{"formula": "InTe (indium monotelluride)", "sg": "R3m", "case": "freestanding sheet, number of layers: 3", "xc": "PBE0@PBE", "remark": "doubtful", "CBM depth below vacuum [eV]": 3.69}